Compound & Symmetry & Case & Theory & Remark & Result \\
\hline
Re3Si & R-3c & (11-23) surface & DFT (PBEsol) & - & surface energy γ 2.6 J/m^2 \\
silver aluminum disulfide (AgAlS2) & P-4m2, #115 & - & DFT (r2SCAN) & - & shear modulus G 22 GPa; Young's modulus E 59 GPa \\
HfP2S6 & Fdd2, #43 & - & hybrid DFT (HSE06) & - & theoretical minimum direct energy gap 3.38 eV \\
VTiAgO5 & P2_1/m, #11 & spin-unpolarized & DFT (r2SCAN) & - & E_form -2.4 eV/atom \\
ordered Ge0.5Si0.5O2 & I-4, #82 & - & AFQMC on cohesion (against r2SCAN) & - & ΔE_coh (AFQMC − DFT) 0.03 eV/atom \\
AmPuTh8La5 & P3m1, #156 & - & DFT (r2SCAN) & - & bulk elastic modulus 36 GPa \\
Gd2SnO5 & Cm & - & r2SCAN+rVV10 & the magnetic order is undecided & site magnetic moment (max.) 6.85 Bohr magnetons; volume magnetization μ0M 0.00 T; E(lowest non-FM order) − E(FM) -4 meV per magnetic atom \\
Fe4DyBaO7 & P1, #1 & - & r2SCAN+U+rVV10 & 4f moments left out; the magnetic order is undecided & site magnetic moment (max.) 3.71 Bohr magnetons; volume magnetization μ0M 0.07 T; E(lowest non-FM order) − E(FM) -56 meV per magnetic atom \\
Pt2CuGa & P4/mmm & - & DFT (r2SCAN) & - & bulk elastic modulus 214 GPa \\
VOSe & P1, #1 & - & r2SCAN+rVV10 & - & E_form -1.7 eV/atom \\
PbRhO3 & Cmcm & - & DFT (r2SCAN) & - & volume per atom 12 A^3/atom \\
TiO6N2 & P-1, #2 & - & r2SCAN+U+rVV10 & - & E_form -1.2 eV/atom \\
MgP2 & Cmc2_1, #36 & - & DFT (r2SCAN) & - & mass density 2.21 g/cc; energy relative to competing phases 140 meV atom⁻¹; energy of cohesion 3.24 eV/atom \\
VTiN2 & P2/c, #13 & - & DFT (r2SCAN) & - & volume per atom 9 A^3/atom \\
Ir2FeSc & Fm-3m, #225 & - & DFT (r2SCAN) & - & bulk elastic modulus 208 GPa \\
Zr5CaC3 & P-3, #147 & - & DFT (r2SCAN) & - & E_form -0.7 eV/atom \\